Calculated properties

GaSc2Al2N5 [C2] | GGA-PBEsol (remark: doubtful) | reciprocal of the direction-averaged inverse hole effective mass 2.932 m_e
In₄P₃Sb [Pmm2] | MS-PBEl | cell volume per atom 28.3 Å3/atom
BeZn₂Te₃ [P3m1] | r2SCAN0 | calculated min. direct gap 3.779 eV
KTl2TaO4 [Cm], -1.5% biaxial strain in the (001) plane | r²SCAN | calculated band gap 3.32 eV